{"compound": "CdSeS", "space_group": "Pmn2₁", "method": "r²SCAN", "calculated energy gap [eV]": 0.69}
{"compound": "VGaO₄", "space_group": "P-1", "method": "HSE06", "calculated energy gap [eV]": 4.82}
{"compound": "BeTa₄Si₃As₄", "space_group": "P-42m", "method": "r²SCAN", "calculated energy gap [eV]": 0.00}
{"compound": "Cu₂Pb₅Sr₂S₈", "space_group": "Cccm", "method": "r²SCAN", "calculated energy gap [eV]": 1.12}
{"compound": "Ga₂MgN₂", "space_group": "P3m1", "method": "r²SCAN", "calculated energy gap [eV]": 1.55}
{"compound": "Ni₈Y₃Ge₈", "space_group": "I4/mmm", "method": "r²SCAN", "calculated energy gap [eV]": 0.00}
{"compound": "IrNiMg", "space_group": "Imma", "method": "r²SCAN", "calculated energy gap [eV]": 0.00}
{"compound": "AlScN₂", "space_group": "R-3m", "method": "HSE06", "calculated energy gap [eV]": 1.92}
{"compound": "Y18MnMo5O36", "space_group": "P-3", "method": "r2SCAN+U", "calculated energy gap [eV]": 1.36}
{"compound": "Zr₄O₁₁H₆", "space_group": "C2", "method": "HSE06", "calculated energy gap [eV]": 5.40}
{"compound": "CaAs₂O₆", "space_group": "C2/c", "method": "HSE06", "calculated energy gap [eV]": 5.20}
{"compound": "Al₂BiLaO₆", "space_group": "Cmc2₁", "method": "DD-RSH-CAM with spin-orbit coupling", "calculated energy gap [eV]": 5.39}
{"compound": "RhBO₃", "space_group": "P2₁/m", "method": "r²SCAN", "calculated energy gap [eV]": 0.86}
{"compound": "cubic Li₂S", "method": "HSE06", "calculated energy gap [eV]": 4.34}
{"compound": "GaCa₄NaAs₂Te₃", "space_group": "P2₁/c", "method": "HSE06", "calculated energy gap [eV]": 1.95}
{"compound": "MoK₂O₄", "space_group": "C2/m", "method": "HSE06", "calculated energy gap [eV]": 5.87}